DFT results

| Formula | Symmetry | Case | Functional | Remark | Result |
|---|---|---|---|---|---|
| α-cristobalite SiO₂ (101) with silanol number αOH = 4.9 nm⁻² (single silanols) | - | C atom (bonded to H, 2 C and Sc; C-C 1.41 Å, C-Sc 2.49 Å; one of 10 alike) of intact adsorbed ScCp3, at a coverage of 0.61/nm² | r2SCAN+rVV10 | partly dissociated, with a bond stretched by over 18% | C-H bond distance 1.08 Å; vertical distance above the highest heavy atom of the adsorbate-free surface 3.5 Å |
| aqueous cleavage of the Al-O bond of Al(OH)2(H2O)-OSi(OH)3 (a cluster model of a silicate of Al) by acid hydrolysis with H3O⁺ | - | 1 M etchant, +3 explicit H2O, hydrolytic cleavage | LC-ωPBE-D3(BJ)/SMD//B3LYP-D4 | this method missed its lab check; the change with temperature is unreliable; the metal has fewer neighbors than in many solids, so may react far more easily than its film; the metal may hold too few waters; ωB97M-V's barriers on metals are below measured ones; forms with a further bridge, which can be much lower, were left out | log10 of the Eyring rate constant per bond (s⁻¹) at 80 °C and 1 M etchant 7.4; log10 of the Eyring rate constant per bond (s⁻¹) at 160 °C and 1 M etchant 6.5 |
| CH₃ on the Si-terminated (111) surface of NiSi₂ | - | - | rev-vdW-DF2 | this method missed its lab check | adsorption energy, with more negative values meaning stronger binding -2.70 eV; formation energy (reference species: CH₄(g), H₂(g)) -0.24 eV |
| cobalt metal | Fm-3m | free-standing [100] nanowire (d = 0.48 nm), 6 atoms per unit cell, T = 300 K, transport along the wire axis | DFT-PBEsol | not checked against measurements | G_ball (ΔEF = -0.2 eV) 3.44 G₀; G_ball (ΔEF = -0.1 eV) 3.12 G₀; G_ball (ΔEF = +0.1 eV) 3.16 G₀; G_ball (ΔEF = +0.2 eV) 4.09 G₀ |
| Ru(0001) precovered with one monolayer of H in threefold fcc hollows | - | (dimethylamino)trimethylsilane adsorbed, 1.01 nm² supercell, gas pressure 10 Pa | transition-state theory on r2SCAN+rVV10 | not checked against measurements; another reaction may be faster | log10 of the equilibrium fractional coverage by the intact molecule at 250 °C, ignoring reactions -6.7 |
| monoclinic hafnium(IV) oxide | P2₁/c | Ta–C complex (Ta_Hf–C_O), charge -2, at a 4-fold site of O, C1 symmetry, atom: the defect's C, with 1 Ta, 3 Hf and 2 O as neighbours | DFT (r2SCAN) | - | ωE (stiffest axis, all other atoms clamped) 792 cm⁻¹; single-atom vibrational frequency along the axis of intermediate stiffness with all other atoms frozen 647 cm⁻¹; lowest vibrational wavenumber from the single-atom partial Hessian (all other atoms frozen) 575 cm⁻¹ |
| amorphous phase of Hf₂Si₂O₅N₂ | - | reaction Hf-N + NH3 → Hf-NH2 + H-N of one molecule with one Hf-N bond, lowest among the bonds of this kind examined | r2SCAN+rVV10 | this method missed its lab check on reaction energies; a learned potential made the glass; the search is unsure in glasses with a metal; the attacked bond doesn't fully break | reaction energy ΔE referenced to the isolated molecule and the bare glass, negative if favorable -1.53 eV |
| C54 TiSi2 | Fddd | Al on Si's site | RPBE | not checked against measurements | defect relaxation volume 3.7 Å3; strain derivative of the formation energy under tensile biaxial strain in the (001) plane -39 meV/%; dE_f/dε (uniaxial stress ∥ [100], tensile ε > 0) -21 meV/% |
| hydroxylated (0001) surface of α-Al₂O₃ at a bridging OH coverage of 15.3 nm⁻² | - | band of the bend of CH bonded to two C and Hf (the 5th highest in wavenumber of 8 such; 2 modes per cell) at the reacting site after the step O-H* + Hf(MeCp)2Me(OMe) → O-Hf(MeCp)2(OMe)* + CH4, simulation cell of 1.4 nm² | rev-vdW-DF2 | such values missed their lab check in r2SCAN+rVV10; the product may have lower forms | intensity-weighted average harmonic wavenumber 919 cm⁻¹ |
| IGZO | R3m | Er at the Ga position (Er_Ga), ordered model, charge q = 0, n_def = 1×10²⁰ cm⁻³ | r2SCAN + T-matrix and Boltzmann transport | this method missed its lab check; the real, disordered material conducts heat much less well | mode-averaged phonon-defect scattering rate at ν = 0.5 THz 0.016 ns⁻¹; mode-averaged phonon-defect scattering rate at ν = 1 THz 0.32 ns⁻¹; mode-averaged phonon-defect scattering rate at ν = 1.5 THz 2.7 ns⁻¹; mode-averaged phonon-defect scattering rate at ν = 2 THz 23 ns⁻¹; mode-averaged phonon-defect scattering rate at ν = 3 THz 57 ns⁻¹; mode-averaged phonon-defect scattering rate at ν = 4 THz 32 ns⁻¹ |
| transformation of Sn(OH)₃(OSn(OH)₃) into Sn(OH)₃(NH₂) and Sn(OH)₄ by reaction with NH₃ under aqueous conditions | - | in pure water, 1 M undissociated molecules, continuum solvation only | LC-ωPBE-D3(BJ)/SMD//B3LYP-D4 | checked against only a few measurements | reaction Gibbs energy ΔrG at 25 °C 8.0 kJ mol⁻¹ |
| beta-trisilicon tetranitride | - | Fe at the Si position (Fe_Si), charge -1, spin 5/2, about Cs symmetry, nucleus: Si with 4 N at 1.68 to 1.74 Å, 3.07 Å from the atom with the most spin | hybrid DFT (HSE06) | the isotropic part lacks core polarization | ²⁹Si HFC Axx (principal value of smallest magnitude) -0.55 MHz; ²⁹Si principal hyperfine coupling constant (intermediate in magnitude) -0.79 MHz; largest-magnitude principal value of the ²⁹Si hyperfine tensor -2.18 MHz |
| the aqueous cleavage of the Si-O bond of Si(OH)3-OSi(OH)3 (a cluster model of SiO2) by OH⁻ | - | no further explicit waters, etchant at 1 mol/L, associative path | ωB97M-V/SMD//B3LYP-D4 | this method missed its lab check; the change with temperature is unreliable; with so few waters the separated reactants lie too high, so the etchant seems too reactive | largest free energy barrier at 80 °C measured from the reactants or any preceding minimum 39.2 kJ mol⁻¹; log10 of the Eyring rate constant per bond (s⁻¹) at 80 °C and 1 M etchant 7.1 |
| elemental silicon | - | Mn–B complex (Mnᵢ–B_Si), charge +1, C3v symmetry, local vibrational mode: the only one | PBEsol at r2SCAN's lattice | - | ω_harm (64-site cell, 1 k-point) 645 cm⁻¹ |
| Ni₄CaB | P6/mmm | r²SCAN geometry | LAK | - | G/A (ballistic) across (0001) 0.435 ×10¹⁵ S/m²; G/A (ballistic) across (10-10) 0.452 ×10¹⁵ S/m²; G/A (ballistic) across (11-20) 0.448 ×10¹⁵ S/m²; G/A (ballistic) across (10-11) 0.490 ×10¹⁵ S/m² |
| gaseous Os3(CO)12 | - | from the crystal with space group P21/c, 4 formula units per primitive cell | rev-vdW-DF2 | - | electric dipole moment 0.03 D; lowest harmonic frequency ω_min 26 cm⁻¹; average Os–C bond length 1.939 Å; mean Os-Os bond length 2.899 Å |
| bond scission in a free Au(PF₃) molecule yielding Au and PF₃ | - | - | B2GP-PLYP-D3(BJ)//ωB97X-D3(BJ) | not checked against measurements | 0 K bond dissociation energy 0.79 eV |
| β-ZrF₄ (100) surface | - | reaction ZrCl2* + F* + SiCl4(g) → ZrCl3* + SiFCl3(g) at a top Zr atom (originally bonded to 6 F), cell area 1.54 nm² | ωB97M-V//r2SCAN+rVV10 | not checked against measurements; a state may be metastable | ΔE_uptake of the ligand 0.07 eV |
| the gas-phase dissociative electron attachment e⁻ + Hguan → CH3CHNHC(N(CH3)2)NCH(CH3)2⁻ + CH3 | - | parent molecule: N,N'-diisopropyl-N'',N''-dimethylguanidine | B2GP-PLYP-D3(BJ)//ωB97X-D3(BJ) | not checked against measurements | reaction threshold energy from thermochemistry at 0 K 3.27 eV |
| zinc telluride | - | at 300 K within the relaxation time approximation | PBEsol (partly with r2SCAN force constants) + Boltzmann transport (3- and 4-phonon and isotope scattering) | - | frequency below which phonons carry 10% of the heat 0.55 THz; frequency below which phonons carry 50% of the heat 0.90 THz; frequency below which phonons carry 90% of the heat 2.1 THz |
| dissociation step *CCCCC → *CCCC + *C on the (211) facet of Rh | - | - | r2SCAN+rVV10//rev-vdW-DF2 | not checked against measurements; the slab's lower magnetic state isn't used | reaction energy with each species adsorbed separately -1.07 eV |
| thermal (plasma-free) ALD of Mo on Mo(110), MoF₆ + B₂H₆ chemistry | - | doses: 10 Pa for 2 s then 100 Pa for 10 s, with 5 s purges | a mean-field microkinetic model on RPBE//rev-vdW-DF2 (worse than guessing on published processes) | this model missed its lab check; self-limited growth | net growth per cycle of molybdenum at a deposition temperature of 300 °C 2.2 atoms/nm²; net growth per cycle of molybdenum at a deposition temperature of 400 °C 8.5 atoms/nm² |
| N-doped amorphous In-Ga-O (one N_O, In:Ga = 2:1) | - | O site, d(Ga–O) = 1.87, 1.92 Å and d(In–O) = 2.24 Å in the defect-free cell | hybrid DFT (HSE06) | a learned potential made the glass; not checked against measurements, and a related check on crystals missed; a single hole may be bound too weakly; one site in one model; may include the glass's own relaxation | defect correlation energy U_eff -1.19 eV |
| H adsorbed on clean AlN(10-10), coverage 2.2 nm⁻² | - | cell area 0.93 nm² | rev-vdW-DF2//r2SCAN+rVV10 | - | surface-modification-induced change in vacuum level relative to the electrostatic potential at the slab center 0.20 eV |
| monoclinic zirconium(IV) oxide | - | Ge–F complex (Ge_Zr–F_O), +1 charge state, on the oxygen site with 3 zirconium neighbors between 2.05 and 2.16 Å | DFT (r2SCAN) | such values missed their lab check | O 1s binding-energy shift from the defect-free crystal in the initial-state approximation (average of 2 atoms 2.0 Å from the defect center) 0.53 eV; O 1s binding energy shift relative to defect-free bulk in the initial-state approximation (single atom 2.2 Å from the defect centre) 0.42 eV; O 1s binding energy shift relative to defect-free bulk in the initial-state approximation (single atom 2.4 Å from the defect centre) 0.49 eV; O 1s binding energy shift relative to defect-free bulk in the initial-state approximation (single atom 2.5 Å from the defect centre) -0.41 eV; O 1s binding energy shift relative to defect-free bulk in the initial-state approximation (single atom 3.1 Å from the defect centre) 0.65 eV; O 1s binding energy shift relative to defect-free bulk in the initial-state approximation (single atom 3.3 Å from the defect centre) 0.21 eV |
| an adlayer of CH on Si-terminated tetragonal WSi2(112) | - | 1.24 nm² cell | rev-vdW-DF2 | the surface itself rearranges | work function at an adsorbate density of 8.8 nm⁻² 3.99 eV; adsorbate Bader charge, averaged over the adlayer, at 8.8 adsorbates/nm² -1.78 e; work function at an adsorbate density of 11.3 nm⁻² 3.96 eV; adsorbate Bader charge, averaged over the adlayer, at 11.3 adsorbates/nm² -1.72 e |
| the reaction Ti(C2H5)I3* → TiI3* + C2H5* on Al-terminated Al3Ti(110) | - | - | r2SCAN+rVV10//rev-vdW-DF2 | this method puts whole depositions too far uphill; may include the slab's own magnetism | reaction energy with each species adsorbed separately 0.13 eV |
| the gas-phase reaction Zr(N(CH3)2)3Cp → Zr(N(CH3)2)2(CH3N)Cp + CH3 | - | - | a collision-limit estimate on PBE0-D3(BJ) with Lindemann falloff | not checked against measurements | decadic logarithm of the maximum rate coefficient in s⁻¹ at 300 °C in 100 Pa of N₂ -10.2 |
| reaction Co(CO)3(NO)* → Co(CO)3* + NO* on Co/Si-terminated CoSi(100) precovered with 6.8 Cl per nm² | - | A = 1.17 nm² | harmonic transition-state theory on r2SCAN+rVV10//rev-vdW-DF2 | the same calculation in rev-vdW-DF2 missed its lab check on clean surfaces' barriers; the surface itself rearranges; the layer rearranges into a higher form than its reference, and a lower one may exist; the slab's lower magnetic state isn't used; may be too fast, as any rise to the separated fragments isn't counted | decadic logarithm of the reactive sticking coefficient at 300 °C in the absence of blocking by the layer -1.7 |
| LiMg2Ga | Fm-3m | r2SCAN structure | LAK + Boltzmann transport with a constant relaxation time | the same calculation in r2SCAN missed its lab check on Hall coefficients for a constant mean free path | 295 K ordinary Hall coeff. (low field, − for electrons, + for holes) 5.79 ×10⁻¹⁰ m³/C |
| bixbyite diindium trioxide | Ia-3 | Rh at the In position (Rh_In), most favourable atomic arrangement for each defect charge | DD-r2SCAN | not checked against measurements | (2+/+) charge transition level above the VBM 0.77 eV; d(ET − EV)/dp, +2/+1 level -15 meV/GPa; rate of change with pressure of EC − ET for the (+2/+1) level 51 meV/GPa |
| reaction Ir(EtCp)(cod)* → Ir(cod)* + (EtCp)* on Ir(111) precovered with 5.6 NH per nm² | - | 1.61 nm² cell, cod: 1,5-cyclooctadiene | RPBE//rev-vdW-DF2 | the layer has a lower arrangement that the search missed; the layer rearranges into a higher form than its reference, and a lower one may exist; the search may have missed a lower arrangement of the layer; the path may rise further; only an estimate, as no saddle converged; the reactant is unbound in this method, so this means little | activation barrier relative to the adsorbed reactant 2.84 eV |